- Ca$_3$ScAlSiS$_8$ (#7): r2SCAN E$_f$ -1.86 eV per atom
- CsGdOs$_4$Si$_2$As$_2$ (#123): r2SCAN (remark: the magnetic order is undecided) largest atomic magnetic moment 7.05 μB, J$_s$ 0.00 T, absolute DOS spin polarization at E$_F$ 0.00 %, E(lowest non-FM order) − E(FM) -1 meV per magnetic atom
- NbO(AsO$_4$) (#33): r2SCAN decomposition energy (negative if stable) 7 meV atom⁻¹
- Cd$_2$ZrSiN$_4$ (#7), carbon-for-nitrogen substitution: the study of a defect (r2SCAN, against HSE06's band edges) mid-gap defect formation energy in the most favourable chemical-potential limit 4.21 eV
- TlLa$_{11}$Nb$_4$O$_{28}$ (#1): HSE06 calculated band-gap energy 3.65 eV
- Cu$_3$O$_2$(BO$_3$) (#14): r2SCAN+U+rVV10 E$_f$ -1.25 eV per atom
- MgAlSi$_2$Te$_6$ (#149): r2SCAN E$_f$ -0.35 eV per atom
- Ca$_5$SnTe$_6$ (#164): HSE06+D3 calculated direct gap E$_g$^dir 1.99 eV, calculated SOC-corrected band gap 1.48 eV, volumetric mass density 4.91 g/cm^3, decomposition energy (negative if stable) 19 meV atom⁻¹
- YFe11Si (Imm2): PBEsol magnetic moment 1.56 μ_B/atom
- Ti3WO6(PO4)2 (P1): r2SCAN rigidity modulus 80 GPa, Young's modulus (Y) 199 GPa
- Co$_3$Ni$_3$GeP$_2$ (#189): LDA mean atomic volume 10.7 Å³/atom
- BaNi$_2$P$_4$(0 0 1) (#70), NSP calculation: r2SCAN work function 2.76 eV
- Lu2Zn6Th2O6S7 (P3m1), (11-20) surface: r2SCAN E$_{vac}$ − E$_{VBM}$ 4.45 eV
- Cr$_3$SnN (#115): r2SCAN compression modulus 116 GPa
- TiSi2P2SeS (Pnma): r2SCAN compression modulus 30 GPa
- Zn2Sb(BO3)3 (C2/c): r2SCAN+rVV10 m*$_{DOS}$,e 0.67 mₑ, valence-band DOS effective mass 10.56 mₑ, minimum interband spacing to the next-higher band over near-edge electron states 0.70 eV, m*$_e$ along the lightest axis 0.54 mₑ, heaviest principal electron mass 1.11 mₑ, energy separation between the CBM and the opposite-spin conduction band edge 0.00 eV